First-principles data

HfTiSe2Te2 (P3m1), As dopant on a Te site (site 1 of 4), 1 in every 12 substituted / HSEsol / near-Fermi-level density of states (DOS, window half-width ≈ 0.4 eV): 0.201 states/eV per atom
SnH2F2 (P21), Ga substituting for Sn, 1 in 6 / HSE06+D3(BJ) (remark: doubtful) / computed width of the largest electronic gap close to EF: 2.093 eV